Calculated properties

formula	case	theory	remark	result
amorphous HfO2 with a surface fluorine density of 6.7 nm⁻²	Cl atom (bonded to Si, and to Hf of the surface) of intact adsorbed SiCl4, coverage 0.84 per nm²	HSE06 ΔSCF on r2SCAN+rVV10 geometries	not checked against measurements; one small patch, and a learned potential made the glass; the surface is metastable, as it has a lower form; at best metastable, as a reacted form is lower	Cl 2p3/2 XPS chemical shift referenced to the Cl atom bonded to Si in the free SiCl4 molecule -0.03 eV
pristine β-Si3N4(0001)	Cl atom (in Cl2Si; bonded to Si) of the adsorbed product of the step SiCl3* → SiCl2* + Cl* (earlier: Si2Cl6 dissociates at its bond to SiCl3; SiCl3 = trichlorosilyl), coverage 0.67 per nm²	r2SCAN ΔSCF on r2SCAN+rVV10 geometries	not checked against measurements; the surface is metastable, as it has a lower form; the product may have lower forms	Cl 2p3/2 XPS chemical shift referenced to the Cl atom bonded to Si in the free Si2Cl6 molecule -1.13 eV; Cl 2p3/2 binding-energy shift excluding final-state relaxation, relative to Cl bound to Si in gaseous Si2Cl6 0.01 eV; final-state relaxation contribution to the Cl 2p3/2 chemical shift from chlorine bonded to silicon in the free Si2Cl6 molecule -1.14 eV
ZrO2(-111) (monoclinic, hydroxylated, bridging OH at 4.5 nm⁻²)	Cl atom (bonded to Al, and to Zr of the surface; accepting an H bond from O) of intact adsorbed AlMe2Cl, coverage 0.75 per nm²	r2SCAN ΔSCF on r2SCAN+rVV10 geometries	not checked against measurements; partly dissociated, with a bond stretched by over 18%; a bond of the surface opens	EB(Cl 2p3/2) minus EB of Cl bonded to Al in gaseous AlMe2Cl -2.65 eV; initial-state part of the Cl 2p3/2 shift (relative to Cl bonded to Al in gaseous AlMe2Cl) -0.95 eV; final-state (screening) part of the Cl 2p3/2 shift (relative to Cl bonded to Al in gaseous AlMe2Cl) -1.70 eV
bare Cu(111) surface	Cl atom (bonded to Al, and to Cu of the surface; Cl-Al 2.20 Å, Cl-surface Cu 2.60 Å) of intact adsorbed Al2Cl6, coverage 1.14 per nm²	PBEsol ΔSCF on r2SCAN+rVV10 geometries	not checked against measurements; partly dissociated, with a bond stretched by over 18%; at best metastable, as a reacted form is lower	Cl 2p3/2 BE shift (after adding the work function of the surface without adsorbates, reference: Cl attached to Al in Al2Cl6 vapor) -2.70 eV
clean, distorted cubic TaN(100) surface	Cl atom (bonded to Ta of the surface) of the adsorbed product of the step MoO2Cl2 → MoO2Cl* + Cl*, coverage 0.65 per nm²	PBEsol ΔSCF on r2SCAN+rVV10 geometries	not checked against measurements; the thin slab distorts; the surface is metastable, as it has a lower form; the program warned about the relaxation's electronic state; the slab is probably too thin, so it may be 0.4 eV off; the product may have lower forms	Cl 2p3/2 BE shift (after adding the work function of the surface without adsorbates, reference: Cl attached to Mo in MoO2Cl2 vapor) -4.84 eV
α-quartz SiO2(0001) with 9.7 geminal silanols per nm²	Cl atom (in Cl5Si2; bonded to Si; one of 5 alike) of the adsorbed product of the step O-H* + Si2Cl6 → O-Si(SiCl3)Cl2* + HCl (SiCl3 = trichlorosilyl), coverage 0.70 per nm²	r2SCAN ΔSCF on r2SCAN+rVV10 geometries	not checked against measurements; the product may have lower forms	Cl 2p3/2 XPS chemical shift referenced to the Cl atom bonded to Si in the free Si2Cl6 molecule -0.50 eV; Cl 2p3/2 binding-energy shift excluding final-state relaxation, relative to Cl bound to Si in gaseous Si2Cl6 0.04 eV; final-state relaxation contribution to the Cl 2p3/2 chemical shift from chlorine bonded to silicon in the free Si2Cl6 molecule -0.54 eV